| Formula | Space group | System | Theory | Remark | Result |
|---|---|---|---|---|---|
| CrVS4 | P-6m2 | +1.5% biaxial strain in the (0001) plane, other dimensions held | PBE+D3(BJ) | - | mean nearest-neighbour distance 2.323 Å; shortest V–neighbor distance in the first coordination shell 2.340 Å; longest V bond length in the first coordination shell 2.340 Å |
| WC-type WN | - | ε = +3.6% along [1-100], all other strain components zero | PBE | - | mean nearest-neighbour distance 2.218 Å; shortest N–neighbor distance in the first coordination shell 2.218 Å; longest N bond length in the first coordination shell 2.249 Å |
| Co2Ni2GeSi3 | Pm | same cell size and shape as Co2Pt2GeSi3 | PBEsol | - | mean nearest-neighbour distance 2.337 Å; mean bond length between the Ni site and its 10 nearest neighbours 2.606 Å |
| VNbO4 | Cmmm | (001) in-plane biaxial strain of +1%, no out-of-plane cell relaxation | PBEsol | - | mean nearest-neighbour distance 1.992 Å; shortest Nb–neighbor distance in the first coordination shell 2.003 Å; longest Nb bond length in the first coordination shell 2.005 Å |
| PdPtNi6 | P4/mmm | +3.38% shear strain between [001] and [110] | PBEsol | - | mean nearest-neighbour distance 2.510 Å; shortest Ni–neighbor distance in the first coordination shell 2.510 Å; longest Ni bond length in the first coordination shell 2.576 Å |
| MgZn3O4 | P3m1 | ε = +2% along [0001], all other strain components zero | PBEsol | - | mean nearest-neighbour distance 1.985 Å; shortest O–neighbor distance in the first coordination shell 1.973 Å; longest O bond length in the first coordination shell 2.002 Å |
| CaMg2Al2 | Cm | same cell size and shape as BaMg2Al2 | PBE | - | mean nearest-neighbour distance 2.937 Å; mean bond length between the Ca site and its 18 nearest neighbours 3.854 Å |
| MoS2 | - | sheet, +1.6% uniaxial strain in its plane, at right angles to a shortest lattice vector, other dimensions held | PBE | - | mean nearest-neighbour distance 2.415 Å; thickness d from the bottommost to the topmost atom 3.111 Å; shortest Mo–neighbor distance in the first coordination shell 2.415 Å; longest Mo bond length in the first coordination shell 2.427 Å |
| Hf2SSe3 | - | free-standing 2D crystal | PBEsol | - | mean nearest-neighbour distance 2.587 Å; thickness d from the bottommost to the topmost atom 3.181 Å; lattice parameter a 3.678 Å; b-axis lattice constant 6.365 Å; mean bond length between the Hf site and its 6 nearest neighbours 2.622 Å |
| aurivilliusite (Hg2OI) | - | ε = +1.6% along [100], all other strain components zero | PBE+D3(BJ) | - | mean nearest-neighbour distance 2.394 Å; shortest O–neighbor distance in the first coordination shell 2.145 Å; longest O bond length in the first coordination shell 2.191 Å |
| Mg3Zn5SSe7 | Pm | (010) in-plane biaxial strain of +3%, no out-of-plane cell relaxation | PBE | - | mean nearest-neighbour distance 2.521 Å; shortest Se–neighbor distance in the first coordination shell 2.524 Å; longest Se bond length in the first coordination shell 2.685 Å |
| TiCu | Pm-3m | same cell size and shape as ScCu | PBE | - | mean nearest-neighbour distance 2.823 Å; mean bond length between the Ti site and its 8 nearest neighbours 2.823 Å |
| Pb2TiSnO6 | I4mm | (001) in-plane biaxial strain of +1.5%, no out-of-plane cell relaxation | PBE | - | mean nearest-neighbour distance 2.048 Å; shortest O–neighbor distance in the first coordination shell 1.725 Å; longest O bond length in the first coordination shell 2.097 Å |
| MoCr6Co | P-6m2 | same cell size and shape as MoRe6Co | PBEsol | doubtful | mean nearest-neighbour distance 2.530 Å; mean bond length between the Cr site and its 12 nearest neighbours 2.712 Å |
| 3C-AlN | - | (001) in-plane biaxial strain of +1.6%, no out-of-plane cell relaxation | PBEsol | - | mean nearest-neighbour distance 1.916 Å; shortest N–neighbor distance in the first coordination shell 1.916 Å; longest N bond length in the first coordination shell 1.916 Å |
| MgPbO2 | Amm2 | -1.5% biaxial strain in the (010) plane, other dimensions held | PBEsol | - | mean nearest-neighbour distance 2.134 Å; shortest O–neighbor distance in the first coordination shell 1.992 Å; longest O bond length in the first coordination shell 2.177 Å |
| HgRuAs2 | R3m | same cell size and shape as PbRuAs2 | PBEsol | - | mean nearest-neighbour distance 2.436 Å; mean bond length between the Hg site and its 4 nearest neighbours 2.732 Å |
| beta-Si3N4 | P6_3/m | (0001) in-plane biaxial strain of +1.5%, no out-of-plane cell relaxation | PBE | - | mean nearest-neighbour distance 1.761 Å; shortest Si–neighbor distance in the first coordination shell 1.761 Å; longest Si bond length in the first coordination shell 1.769 Å |
| Pb5Zr3Ti2O15 | Cm | +2% uniaxial strain along [100], other dimensions held | PBEsol | - | mean nearest-neighbour distance 2.055 Å; shortest Pb–neighbor distance in the first coordination shell 2.388 Å; longest Pb bond length in the first coordination shell 2.939 Å |
| CaCl2 | - | free-standing 2D crystal, -1.5% in-plane uniaxial strain perpendicular to the shortest lattice vector | PBEsol | - | mean nearest-neighbour distance 2.710 Å; thickness d from the bottommost to the topmost atom 2.808 Å; shortest Cl–neighbor distance in the first coordination shell 2.710 Å; longest Cl bond length in the first coordination shell 2.723 Å; in-plane lateral strain 0.338 % |
| CdSnSeTe | R3m | on the lattice of PbSnSeTe | PBE | - | mean nearest-neighbour distance 2.910 Å; mean bond length between the Cd site and its 6 nearest neighbours 3.146 Å |
| GeSiCSn | Cm | (100) in-plane biaxial strain of +1.5%, no out-of-plane cell relaxation | PBE | - | mean nearest-neighbour distance 2.097 Å; shortest Ge–neighbor distance in the first coordination shell 2.342 Å; longest Ge bond length in the first coordination shell 2.722 Å |
| Ti3Pt3Ge2Si | I-4m2 | (001) in-plane biaxial strain of +4.5%, no out-of-plane cell relaxation | PBE | - | mean nearest-neighbour distance 2.648 Å; shortest Ti–neighbor distance in the first coordination shell 2.625 Å; longest Ti bond length in the first coordination shell 2.674 Å |
| B1 NaI | - | ε = -4.5% along [111], all other strain components zero | PBEsol | - | mean nearest-neighbour distance 3.151 Å; shortest I–neighbor distance in the first coordination shell 3.151 Å; longest I bond length in the first coordination shell 3.151 Å |